Computed values

| crystal | space group | case | theory | remark | WF [eV] |
|---|---|---|---|---|---|
| NbCrN | P4/nmm | (110) surface, 6.4 Å film | mBEEF | - | 3.7 |
| HfCuSi$_2$ | - | (100)-oriented film, ~7 Å thick, outermost Cu replaced by Au | HSE | - | 4.7 |
| Ag$_2$H$_2$F$_5$ | Immm | (010)-oriented surface, 4.8 Å thick film | HSE | doubtful | 8.1 |
| NbVMo$_2$ | Fm$\bar{3}$m | (110)-oriented surface, 8.8 Å thick film | HISS+SOC | - | 4.7 |
| Au2GeSb | Pmmn | (001) surface, 14.8 Å film | r²SCAN+SOC | - | 4.7 |
| Ca$_2$Mg$_6$Y | P6/mmm | (11$\bar{2}$0)-oriented surface, 13.6 Å thick film | HSE | - | 3.6 |
| Nb3Rh7 | C2/m | (100) surface, 20.6 Å film | OFR2 | - | 4.0 |
| Zr$_2$NiZn$_3$ | - | (10$\bar{1}$0)-oriented film, thickness: approx. 9 Å, indexing: ordered cell, substitution: Ag for outermost Zn | HSE | doubtful | 3.7 |
| ScAgGe | P-62m | (10-10) surface, 19.7 Å film | r²SCAN | - | 3.8 |
| LaYFe$_2$CGe$_2$ | Cm | (010)-oriented surface, 4.0 Å thick film | r²SCAN | - | 3.7 |
| TaCu | P4/nmm | (001) surface, 15.1 Å film | GGA-PBEsol | - | 5.3 |
| BaAuSn | P$\bar{6}$m2 | (11$\bar{2}$0)-oriented surface, 4.9 Å thick film | WC | - | 3.1 |
| ScZnIn$_2$ | - | (001)-oriented film, ~7 Å thick ({0001} of the parent hexagonal lattice), outermost In replaced by Ga | HISS+SOC | - | 3.8 |
| Ta$_3$VW$_4$ | P4/mmm | (110)-oriented surface, 6.7 Å thick film | r²SCAN+D3(BJ)-ATM+SOC | - | 4.8 |
| Hf$_3$Ni$_2$Si$_4$ | C2/m | (110)-oriented surface, 10.7 Å thick film | HISS+SOC | - | 3.7 |
| Sr$_2$Ca$_4$La | P3m1 | (11$\bar{2}$0)-oriented surface, 9.7 Å thick film | HISS | - | 2.7 |
| FeCo2Ni | P4mm | (110) surface, 3.5 Å film | r²SCAN | - | 4.5 |
| YCu$_4$As$_2$ | P4$_2$/mnm | (100)-oriented surface, 7.3 Å thick film | GGA-PBEsol | - | 4.7 |
| VMo4 | C2/m | (100) surface, 12.6 Å film | r²SCAN | - | 4.1 |
| ErSeI | Pmmn | atomically thin sheet, layer number N = 1 | rVV10 | not the ground state | 6.3 |
| Ta$_3$W$_2$Mo$_2$ | P$\bar{1}$ | (001)-oriented surface, 11.9 Å thick film | rev-vdW-DF2 | - | 4.6 |
| CaScTaIr$_2$ | I$\bar{4}$m2 | (100)-oriented surface, 6.5 Å thick film | HSE | - | 3.7 |
| Fe3As | P63/mmc | (0001) surface, 6.3 Å film | LDA+SOC | - | 4.8 |
| Ca$_4$Ga$_2$Al | R$\bar{3}$m | (10$\bar{1}$1)-oriented surface, 4.4 Å thick film | v2-sregTM | - | 2.3 |